Within DD-RSH-CAM with spin-orbit coupling, epsilon-Bi2O3 (space group Pccn) is found to have a calculated E_gap of 3.86 eV. In the lab, Bi2O3 (phase not stated) shows a band gap of 2.8 eV (n-type electrode).
CoHPO3·H2O (space group P1) was studied in r²SCAN+U+rVV10, where its calculated E_gap equals 4.14 eV.